DFT results

[r²SCAN+rVV10] a shorted capacitor of tetragonal (P4mm) BaTiO3 (001) on SrO-ended SrRuO3(001) and under Ir(001), 17 cation planes thick, ending in TiO2, cubic perovskite SrRuO3 and fcc Ir strained to fit the film, abrupt single-domain model, polarized away from the top interface, reached by spontaneous reversal from the opposite polarity (remark: not checked against measurements; sensitive to spin; a band edge is near the Fermi level in r2SCAN+rVV10, so carriers may spill into the film): electric displacement field in the film's middle = 30.9 μC/cm²
[r²SCAN+rVV10] short-circuited V/BaTiO3/V heterostructure (tetragonal P4mm film, all layers (001)-oriented), 17 cation planes thick, ending in BaO, bcc V strained to fit the film, started as one domain, polarity named as it started (remark: not checked against measurements; the electrode is strained by up to 5.9%; the film split into two opposed domains, so its polarization and field are only means; carriers spilled into the film in r2SCAN+rVV10, so barriers and fields reflect a pinned band edge, not the interface; rough, as the potential in the film isn't linear): electric displacement field in the film's middle = 5.6 μC/cm²
[r²SCAN+rVV10] a shorted capacitor of tetragonal (P4mm) KNbO3 (001) between NbO2-ended SrNbO3(001) electrodes, 17 cation planes thick, ending in KO, cubic perovskite SrNbO3 strained to fit the film, started as one domain, polarity named as it started (remark: not checked against measurements; the film split into two opposed domains, so its polarization and field are only means; sensitive to the k-mesh; carriers spilled into the film in r2SCAN+rVV10, so barriers and fields reflect a pinned band edge, not the interface; rough, as the potential in the film isn't linear): electric displacement field in the film's middle = 8.5 μC/cm²
[r²SCAN+rVV10] a shorted capacitor of tetragonal (P4mm) KNbO3 (001) between Au(001) electrodes, 16 cation planes thick, ending in NbO2 below and KO above, fcc Au strained to fit the film, abrupt single-domain model, polarized toward the top interface (remark: not checked against measurements; sensitive to the k-mesh; a band edge is near the Fermi level in r2SCAN+rVV10, so carriers may spill into the film): electric displacement field in the film's middle = 46.4 μC/cm²